Crystal & Space group & Theory & ρ$_{a}$(300 K) [uOhm cm] & Resistivity ρ$_{c}$ at T = 300 K [uOhm cm] \\
\hline
MoSi2-type Hf2Cu & I4/mmm & PBEsol with spin–orbit coupling & 25 & 42 \\
BiIn3Te2 & I4/mmm & PBEsol with spin–orbit coupling & 22 & 36 \\